Simulation summary

| Crystal | Symmetry | Case | Functional | Remark | Result |
|---|---|---|---|---|---|
| freestanding 1L h-BN | - | one impact of a neutral 35 eV Ar atom, incident along the normal, aimed at a point 0.1 Å from the highest B atom, on a line that passes 0.10 Å from B at the top and 1.38 Å from N at the top, slab at 0 K | r2SCAN molecular dynamics | not checked against measurements; one trajectory, not a mean | number of broken bonds remaining in the slab 0.00 |
| a-Al2O3 with OH (reconstructed) | - | recoil ejection of H2O from the surface, H2O launched as a whole along the outward normal, its O having 1 bond to surface Al and lying 1.98 Å below the outermost atom, 1.11 nm² surface cell, T = 0 K | HSE06 on r2SCAN geometries | not checked against measurements; a learned potential made the glass | single-point removal energy of neutral H2O with no geometry optimization 1.65 eV |
| H-terminated InN(0001) apart from the reaction site | - | reaction OH* + H* → O* + H2(g) (elimination from an adsorbed fragment; the group's H leaves with the other site's H) at two neighbouring top atoms (In-OH and In-H), H coverage of 3/4 monolayer, surface supercell of 1.30 nm² | HSE06-D3(BJ)//r2SCAN+rVV10 | not checked against measurements; the surface rearranged as it relaxed | activation energy barrier (Ea) 1.47 eV; activation energy of the reverse reaction starting from the adsorbed products 0.37 eV |
| tetragonal (P42/nmc) ZrO2 with S on 1.56% of the anion sites | - | stress-free, Zr32O63S cell | GGA-PBEsol | the same calculation in r2SCAN+rVV10 missed its lab check; the tetragonal cell is distorted, and is tetragonal only on average; functionals disagree widely; the atoms moved further after the cell was relaxed, which leaves some stress | mean static relative permittivity at constant strain 39.7; minimum principal value of the static relative permittivity tensor at fixed strain 21.4; intermediate principal component of the static permittivity tensor (clamped) 46.4; largest principal static relative permittivity ε^S 51.4 |
| substrate-free ZrO2 film with a thickness of 8 cation layers, cut parallel to the (011) plane of the polar Pca21 crystal | - | polar axis along c, each face with 3 extra O in peroxide form per 38 Å² surface cell | r2SCAN+rVV10 | not checked against measurements | bulk-referenced out-of-plane strain between cation planes 1 and 2 (labeled from the face with positive bound polarization charge) -11.3 %; bulk-referenced out-of-plane strain between cation planes 2 and 3 (labeled from the face with positive bound polarization charge) 7.5 %; bulk-referenced out-of-plane strain between cation planes 3 and 4 (labeled from the face with positive bound polarization charge) -3.2 %; bulk-referenced out-of-plane strain between cation planes 4 and 5 (labeled from the face with positive bound polarization charge) 3.7 %; bulk-referenced out-of-plane strain between cation planes 5 and 6 (labeled from the face with positive bound polarization charge) -2.0 % |
| the reaction H2* → 2 H* on Ru(0001) precovered with 2.5 (MeCp) per nm² | - | 1.59 nm² cell | harmonic transition-state theory on r2SCAN+rVV10//rev-vdW-DF2 | the same calculation in rev-vdW-DF2 missed its lab check on clean surfaces' barriers | common logarithm of the rate constant of the back reaction in s⁻¹ per site, at 300 °C and unit coverages 5.9; log10(sr) at 300 °C, with sr the reactive sticking coefficient without blocking by the layer 0.0 |
| CH3N(CH3)CH2CH2NCH2 surface species on a Ni2Al3(10-11) slab with aluminum termination | - | - | detailed balance with unit sticking on optB88-vdW//rev-vdW-DF2 | the same calculation in rev-vdW-DF2 missed its lab check on binding energies | desorption rate constant at 200 °C, log10(k/s⁻¹) -13.6; desorption rate constant at 300 °C, log10(k/s⁻¹) -7.7; desorption rate constant at 400 °C, log10(k/s⁻¹) -3.6 |
| amorphous oxide of In and Zn in the atomic ratio 1:3 | - | O atom (bonded to 2 In and 2 Zn; 3.69 Å from the defect) at an O vacancy holding one H (charge -1; as H on metal; the missing O was bonded to 1 In and 3 Zn; nearest metals In at 1.7 Å, Zn at 1.9 Å, Zn at 2.0 Å, Zn at 2.2 Å and Zn at 3.1 Å) | r2SCAN meta-GGA | not checked against measurements; a learned potential made the glass; it may ionize in a larger cell; metals trap two of the electrons, and in HSE06 such forms are almost never as stable as charge +1; without the cell's charged background, about 0.2 eV higher per unit of positive charge; with the core hole its sign may differ | initial-state ΔBE(O 1s) vs. the O mean in the defect-free film -0.27 eV; initial-state oxygen 1s core-electron binding energy minus that of the same atom without the defect -0.33 eV |
| densified non-crystalline SiO2 | - | reaction Si-O + NH3 → Si-NH2 + H-O of one molecule with one Si-O bond, product state for one 1.64 Å Si–O bond chosen for a low-energy transition state, attacked Si bonded to 4 O, leaving O bonded to 2 Si with a bond angle of 122° | r2SCAN+rVV10 | the glass is a bond-switching model | separation between the Si under attack and the departing O 3.33 Å; r(Si_attacked–N_molecule) 1.72 Å; distance d(N–H) between the molecule's N and the H being transferred 1.60 Å; r(leaving O···transferred H) 1.00 Å |
| saddle point for the gas-phase WO2Cl2 + PH3 → WO2(PH2)Cl + HCl protonolysis reaction | - | on the S = 0 spin surface | ωB97X-D3(BJ) | - | distance between the H and Cl atoms of the bond being made 1.47 Å; forming-bond H-Cl Mayer BO 0.57 |
| SiC (4H polytype, (000-1) surface, each top C singly H-terminated) | - | etch step F2(g) → F (on a further H) + F (on the site's neighbour Si), with the surface's C-Si and C-H parted, which frees HF (the first reaction of F2 near the C-Si back bond of (*Si)3CH), periodic slab with a lateral area of 0.98 nm² | r2SCAN+rVV10 | on the hexagonally stacked one of this polytype's two terraces; the path was followed in a higher electronic state | computed energy gap Eg of the thin slab with its surface states after reaction, before product desorption 0.72 eV |
| (100) LiF | - | ligand transfer F* + GaCl3 → Cl* + GaFCl2, which hands Cl to a top Li atom (originally bonded to 5 F), lateral cell area of 1.18 nm² | rev-vdW-DF2//r2SCAN+rVV10 | r2SCAN+rVV10 missed its lab check on barriers; no saddle was found; the product has a lower form | energy barrier from the adsorbed state 3.21 eV |
| gas-phase dissociative ionization e⁻ + CrO2(OEt)2 → CrO2(OEt)⁺ + OEt + 2 e⁻ | - | - | B2GP-PLYP-D3(BJ)//ωB97X-D3(BJ) | not checked against measurements; a structure keeps a stray imaginary mode | thermochemical threshold at 0 K 12.45 eV |
| interstitial H near the interface of Al2O3 on In-terminated InAs(001) | - | 2.0 Å into the InAs from interface 2, the lower cation-terminated (001) face of InAs against Al2O3, bonded to 1 As at charge +1, bonded to 1 In at charge -1, Fermi level at the VBM of InAs, against H2 molecules | HSE06 hybrid DFT | one site in one model; not checked against measurements | formation energy (q = 0) 0.94 eV; formation energy (q = -1) 1.40 eV |
| gaseous CoI(CO)3 | - | name: tricarbonyliodocobalt | binary-encounter-Bethe (BEB) theory on Hartree-Fock orbitals with an ωB97M-V threshold | not checked against measurements; its ionization threshold is unsure; a ground state's spin is unsure | Maxwellian EII rate coefficient at kT_e = 2 eV 1.2e-15 m³/s; Maxwellian EII rate coefficient at kT_e = 3 eV 6.7e-15 m³/s; Maxwellian EII rate coefficient at kT_e = 5 eV 3.1e-14 m³/s; Maxwellian EII rate coefficient at kT_e = 10 eV 1.3e-13 m³/s |
| bare TiC(100) | - | ordered monolayer of the thiol C8H18S (R-SH → RS* + ½ H2, R = octyl), 4.29 molecules per nm², 2 per cell | rev-vdW-DF2 | this kind of calculation missed its lab check; such changes were mostly too negative | ΔΦ -0.83 eV |
| defect complex of an oxygen vacancy and an added hydrogen atom near the a-SiO2/a-InGaZnO4 heterointerface (model 2) | - | 1.7 angstroms inside the SiO2 (amorphous) from interface 1 | HISS | one site in one model; includes a wider rearrangement of the stack; not checked against measurements | H binding energy at fixed charge state q = -1 (free-atom reference, positive = bound) 4.36 eV |
| Co_3 on Cl-terminated Si(100)-(2×1), one Cl per dimer atom | - | most stable isomer identified, with any surface reaction | r2SCAN+rVV10 | an atom lies within the surface; the lowest form lies wholly beneath the top layer; it reacts with the surface, and a lower structure may well be missing | smallest Co-Co separation within the cluster 2.51 Å; minimum distance to surface Si atoms 2.16 Å; cluster-projected net spin moment, Hirshfeld scheme 0.9 Bohr magnetons; adhesion energy of the cluster to the support, without cluster relaxation energy (positive = attractive) 8.66 eV |
| polar orthorhombic (Pca21) HfO2 with Sc on 3.12% of the cation sites and V on 3.12% of the cation sites | - | stress-free, one quasi-random Hf30ScVO64 cell, uniform polarization reversal through the tetragonal structure | DFT-LDA | not checked against measurements | transition-state energy for polarization switching, relative to the initial polar state 57.1 meV per formula unit; ΔE(reversed − initial), same dopant site occupancy -0.5 meV per formula unit; Ps along c (ΔP/2) 54.6 μC/cm² |
| amorphous In-Zn oxide (In:Zn = 2:1) | - | In atom (bonded to 6 O at 2.12 to 2.52 Å), defect-free, quenched sample 8 | r2SCAN meta-GGA | such values missed their lab check, which had only other elements; a learned potential made the glass; the sign means little, as η is near 1 | ¹¹⁵In NQCC (C_Q) 108 MHz; quadrupolar asymmetry parameter ηQ 0.95 |
| amorphous In2O3 | - | H atom (neighbours In at 2.04 Å (which has 5 O), In at 2.08 Å (4 O), In at 2.44 Å (5 O); nearest O at 2.65 and 2.69 Å) at an O vacancy holding one H (charge +1; as H on metal; the missing O was bonded to 4 In; nearest metals In at 2.2 Å, In at 2.3 Å, In at 2.3 Å, In at 2.6 Å and In at 3.9 Å) | HSE06 on r2SCAN geometries | such values missed their lab check, which had only other elements; a learned potential made the glass | nuclear quadrupole coupling constant C_Q of ²H -0.025 MHz; quadrupolar asymmetry parameter ηQ 0.49 |
| amorphous oxide of Ga and Zn in the atomic ratio 1:2 | - | O atom (bonded to 1 Ga and 3 Zn; 3.38 Å from the defect) at an O vacancy holding one H (charge +1; as H on metal; the missing O was bonded to 1 Ga and 2 Zn; nearest metals Ga at 1.8 Å, Zn at 1.9 Å, Zn at 2.6 Å, Zn at 3.4 Å and Ga at 3.4 Å) | r2SCAN meta-GGA | not checked against measurements; a learned potential made the glass; without the cell's charged background, about 0.2 eV higher per unit of positive charge; with the core hole its sign may differ | initial-state ΔBE(O 1s) vs. the O mean in the defect-free film -0.32 eV; initial-state oxygen 1s core-electron binding energy minus that of the same atom without the defect 0.03 eV |
| a shorted capacitor of wurtzite Ga0.67Sc0.33N (0001) between Ru-ended RuAl(001) electrodes | - | 8 cation planes thick, ordered alloy with zigzag chains of the rarer cation, CsCl-type RuAl strained to fit the film, single domain | LDA on r2SCAN+rVV10 geometries | the same calculation in r2SCAN+rVV10 missed its lab check; an interface reacted; includes any change in the interface's bonding | n-type Schottky barrier for P away from the electrode relative to P toward it 0.52 eV |
| C | Fd-3m | Mg on C's site next to O on C's site, charge +1, spin 3/2, about Cs symmetry, nucleus: Mg with 1 O at 1.72 Å and 10 C at 1.87 to 2.58 Å, part of the defect, 2.35 Å from the atom with the most spin | DD-PBE0 on HSE06 geometries | the ground state is unsure; the isotropic part lacks core polarization | isotropic HFCC of magnesium-25 5.93 MHz; anisotropic ²⁵Mg hyperfine coupling constant b (A∥ = a + 2b) 1.56 MHz |
| O/Ir(100) with 10.2 O atoms nm⁻² adsorbed on the originally clean surface | - | reaction O(g) → O(surface), lateral cell area of 1.18 nm² | r2SCAN+rVV10 | this method missed its lab check; a rebuilt layer, which a real surface needn't reach | avg. reaction energy, zero to current coverage -4.74 eV |
| a Ge dangling bond (backed by three Ge) near the interface of GeO2 on Ge(001) | - | 1.5 Å into the Ge from interface 2, total charge 0, reaction: Ge-H + HF → Ge-F + H2 | RPBE | one path at one site in one model; not checked against measurements | barrier height for the reverse reaction 1.52 eV |
| reaction Mo(PhEt)2* → Mo(PhEt)* + PhEt* on Mo(321) precovered with 7.8 H per nm² | - | 1.67 nm² cell, PhEt: ethylbenzene | r2SCAN+rVV10//rev-vdW-DF2 | the same calculation in rev-vdW-DF2 missed its lab check on clean surfaces' barriers; DFT didn't follow the whole path | ΔETS relative to the clean surface (gas-phase reference for both) 1.03 eV |
| SiH3Cl* → SiH2Cl* + H* on Si-terminated C54-TiSi2(111) with preadsorbed CH3CH(CH3)O at 4.4 nm⁻² | - | simulation cell of 1.36 nm² in the surface plane | optB88-vdW//rev-vdW-DF2 | the same calculation in rev-vdW-DF2 missed its lab check on clean surfaces' barriers; the surface itself rearranges; the layer rearranges into a higher form than its reference, and a lower one may exist; the layer has a lower arrangement that the search missed; counts from the reactant's rearranged layer; the top may be too high, as its layer is in a higher form than the reactant's; the search may have missed a lower arrangement of the layer | ETS − E(separately adsorbed products) 0.21 eV |
| clean Al(110) surface after addition of 13.3 Cl/nm² | - | recoil ejection of AlCl from the surface, kick along the outward normal to the group fragment of 1 Al and 1 Cl as a whole with ligands that it shared with its neighbours, which has 6 Al-Al and 1 Cl-Al bonds to the surface and whose Al lies 5.69 Å below the highest atom, 0.90 nm² cell at 0 K, one trajectory after a recoil of 6.039 eV, the departing fragment being the kicked atoms with any ligands that hung on them, less any that have broken away | r2SCAN molecular dynamics | may be off, as the trajectory didn't conserve energy well | m_sph of the departing fragment at t = 13.57 fs 0.00 Bohr magnetons; m_sph of the departing fragment at t = 27.28 fs 0.00 Bohr magnetons; m_sph of the departing fragment at t = 44.15 fs 0.00 Bohr magnetons; m_sph of the departing fragment at t = 63.77 fs 0.00 Bohr magnetons; m_sph of the departing fragment at t = 97.7 fs 0.00 Bohr magnetons; m_sph of the departing fragment at t = 140.55 fs 0.00 Bohr magnetons |
| gas-phase ion-pair formation e⁻ + Ru(NH2)(hfac)(CO)2 → Ru(NH2)(hfac)(CO)⁻ + CO⁺ + e⁻ | - | hfac: hexafluoroacetylacetonato | r2SCAN-D4//ωB97X-D3(BJ) | not checked against measurements | thermochemical threshold at 0 K 13.17 eV |
| amorphous InGaZnO4 | - | O atom (bonded to 1 Ga and 2 Zn; to 1 In, 1 Ga and 1 Zn without the defect; 2.12 Å from the defect) at an O vacancy (charge +2; the missing O was bonded to 1 In and 2 Zn; nearest metals Zn at 2.0 Å, In at 2.2 Å, Zn at 2.4 Å, Ga at 2.7 Å and Ga at 2.7 Å) | LAK on r2SCAN geometries | such values missed their lab check; a learned potential made the glass | ¹⁷O NMR quadrupolar coupling parameter C_Q 5.14 MHz |
| amorphous oxide of Ga and Zn in the atomic ratio 5:1 | - | Ga atom (bonded to 4 O; 3.68 Å from the defect) at an O vacancy holding two H (charge 0; as two H on metals; the missing O was bonded to 3 Ga; nearest metals Ga at 1.9 Å, Ga at 2.1 Å, Ga at 2.6 Å, Ga at 3.0 Å and Ga at 3.4 Å) | HSE06 on r2SCAN geometries | such values missed their lab check; a learned potential made the glass | ⁷¹Ga QCC (C_Q) -19.0 MHz |